We ran DFT (PBEsol) on Ag1 La2 Pb1 [No. 225] and found that its calculated band gap is 0.00 eV.